| formula | symmetry | method | remark | energy of mixing from Sn3N4 and Ge3N4 in the P63/m structure [meV/atom] |
|---|---|---|---|---|
| SnGe2N4 | P21/m | DFT-HSE06 | doubtful: it includes the strain energy of another functional's geometry | 37.27 |
| SnGe5N8 | #6 | MS2 | doubtful: it includes the strain energy of another functional's geometry | 33.66 |